Simulation summary

Formula, Case, Method, Remark, Result
amorphous In-Ga-Zn oxide (In:Ga:Zn = 2:3:1), "O atom (bonded to 3 Ga; 3.36 Å from the defect) at an O vacancy holding one H (charge -1; as H on metal; the missing O was bonded to 2 In and 2 Ga; nearest metals In at 1.6 Å, In at 2.1 Å, Ga at 2.2 Å, Ga at 2.3 Å and Zn at 3.4 Å)", r²SCAN, "such values missed their lab check; a learned potential made the glass; metals trap two of the electrons, and in HSE06 such forms are almost never as stable as charge +1", ¹⁷O C_Q 3.79 MHz; asymmetry parameter of the nuclear quadrupole interaction 0.85
amorphous oxide with a metal composition of In:Ga:Zn = 1:2:1, "O atom (bonded to 1 In, 1 Ga and 1 Zn; 3.30 Å from the defect) at an O vacancy holding one H (charge +1; as H on metal; the missing O was bonded to 1 In and 2 Ga; nearest metals Ga at 1.8 Å, Ga at 2.2 Å, In at 3.3 Å, In at 3.4 Å and Ga at 3.5 Å)", r²SCAN, such values missed their lab check; a learned potential made the glass, ¹⁷O C_Q 3.83 MHz; asymmetry parameter of the nuclear quadrupole interaction 0.60
amorphous Ga-Zn-O with Ga:Zn = 2:1, "O atom (bonded to 3 Ga and 1 Zn; to 2 Ga and 2 Zn without the defect; 2.22 Å from the defect) at an O vacancy (charge +2; the missing O was bonded to 2 Ga and 2 Zn; nearest metals Ga at 2.1 Å, Ga at 2.3 Å, Zn at 2.4 Å, Zn at 2.7 Å and Ga at 3.6 Å)", LAK on r2SCAN geometries, such values missed their lab check; a learned potential made the glass, ¹⁷O C_Q 2.87 MHz
amorphous In-Ga-Zn oxide (In:Ga:Zn = 3:2:1), "O atom (bonded to 1 In, 1 Ga and 1 Zn; 3.67 Å from the defect) at an O vacancy holding one H (charge +1; as H on metal; the missing O was bonded to 1 In, 1 Ga and 1 Zn; nearest metals Ga at 1.8 Å, Zn at 1.9 Å, In at 2.3 Å, Ga at 3.2 Å and Ga at 3.5 Å)", r²SCAN, such values missed their lab check; a learned potential made the glass, ¹⁷O C_Q 5.23 MHz; asymmetry parameter of the nuclear quadrupole interaction 0.59
amorphous Ga-Zn-O with Ga:Zn = 1:2, "O atom (bonded to 1 Ga and 3 Zn; 3.34 Å from the defect) at an O vacancy holding two H (charge 0; as two H on metals; the missing O was bonded to 4 Zn; nearest metals Zn at 1.6 Å, Zn at 1.8 Å, Zn at 2.3 Å, Zn at 2.6 Å and Zn at 3.4 Å)", r²SCAN, such values missed their lab check; a learned potential made the glass, ¹⁷O C_Q -2.88 MHz; asymmetry parameter of the nuclear quadrupole interaction 0.56
amorphous In-Zn-O with In:Zn = 1:3, "O atom (bonded to 2 In and 2 Zn; 2.60 Å from the defect) at an O vacancy holding one H (charge -1; as H on metal; the missing O was bonded to 2 In and 1 Zn; nearest metals Zn at 1.9 Å, In at 2.1 Å, In at 2.2 Å, Zn at 2.6 Å and Zn at 2.9 Å)", HSE06 on r2SCAN geometries, "such values missed their lab check; a learned potential made the glass; it may ionize in a larger cell; metals trap two of the electrons, and in HSE06 such forms are almost never as stable as charge +1", ¹⁷O C_Q 1.81 MHz
amorphous In2O3 (a-In2O3), "O atom (bonded to 4 In at 2.13 to 2.27 Å), quenched structure 5, no defects", LAK on r2SCAN geometries, such values missed their lab check; a learned potential made the glass, ¹⁷O C_Q 1.69 MHz
amorphous oxide with a metal composition of In:Ga:Zn = 1:3:2, "O atom (of a hydroxyl; neighbours In at 2.09 Å (which has 5 O), In at 2.16 Å (6 O); H at 0.986 Å; 0.99 Å from the defect) at interstitial H (charge +1; as a hydroxyl; nearest metals Ga at 2.4 Å, In at 2.5 Å, In at 2.5 Å, Zn at 2.7 Å and Ga at 2.9 Å)", HSE06 on r2SCAN geometries, such values missed their lab check; a learned potential made the glass, ¹⁷O C_Q 7.06 MHz; asymmetry parameter of the nuclear quadrupole interaction 0.31
amorphous In-Ga-O with In:Ga = 2:1, "O atom (bonded to 2 In and 1 Ga at 1.91 to 2.12 Å), quenched structure 5, no defects", r2SCAN with semicore states, such values missed their lab check; a learned potential made the glass, ¹⁷O C_Q 3.01 MHz
amorphous In-Ga oxide (In:Ga = 1:2), "O atom (bonded to 2 In and 1 Ga at 1.82 to 2.24 Å), defect-free, quenched sample 3", LAK on r2SCAN geometries, such values missed their lab check; a learned potential made the glass, ¹⁷O C_Q 5.09 MHz
amorphous oxide with a metal composition of In:Ga:Zn = 1:4:1, "O atom (bonded to 2 In and 1 Ga at 1.91 to 2.16 Å), quenched structure 4, no defects", r2SCAN with semicore states, such values missed their lab check; a learned potential made the glass, ¹⁷O C_Q 3.67 MHz
amorphous In-Ga-O with In:Ga = 1:5, "O atom (bonded to 3 Ga; 2.99 Å from the defect) at interstitial H (charge +1; as a hydroxyl; nearest metals Ga at 2.3 Å, Ga at 2.5 Å, In at 2.5 Å, Ga at 2.6 Å and Ga at 3.0 Å)", HSE06 on r2SCAN geometries, such values missed their lab check; a learned potential made the glass, ¹⁷O C_Q 5.77 MHz
amorphous oxide with a metal composition of In:Ga:Zn = 2:1:2, "O atom (bonded to 1 In, 1 Ga and 2 Zn; to 1 In and 2 Zn without the defect; 3.21 Å from the defect) at interstitial H (charge +1; as a hydroxyl; nearest metals Zn at 2.4 Å, Zn at 2.5 Å, Zn at 2.5 Å, In at 2.6 Å and In at 3.0 Å)", HSE06 on r2SCAN geometries, such values missed their lab check; a learned potential made the glass; includes a lasting rearrangement of the glass, ¹⁷O C_Q 4.04 MHz
amorphous Ga-Zn oxide (Ga:Zn = 5:1), "O atom (bonded to 3 Ga; 2.08 Å from the defect) at an O vacancy (charge 0; the missing O was bonded to 3 Ga; nearest metals Ga at 1.6 Å, Ga at 1.7 Å, Ga at 2.1 Å, Zn at 2.8 Å and Ga at 3.0 Å)", LAK on r2SCAN geometries, such values missed their lab check; a learned potential made the glass, ¹⁷O C_Q 4.82 MHz
amorphous Ga-Zn-O with Ga:Zn = 1:1, "O atom (bonded to 2 Ga and 1 Zn at 1.81 to 1.95 Å) (the higher in coupling of 2 such), quenched structure 7, no defects", LAK on r2SCAN geometries, such values missed their lab check; a learned potential made the glass, ¹⁷O C_Q 4.75 MHz
amorphous In-Zn oxide (In:Zn = 2:1), "O atom (bonded to 3 In and 1 Zn; 1.74 Å from the defect) at two interstitial H from a split H2 (charge 0; as one H on metal and a hydroxyl; the metals nearest to either H are Zn at 1.6 Å, Zn at 1.7 Å, In at 2.6 Å, Zn at 2.6 Å and In at 2.6 Å)", r²SCAN, such values missed their lab check; a learned potential made the glass, ¹⁷O C_Q 2.87 MHz; asymmetry parameter of the nuclear quadrupole interaction 0.65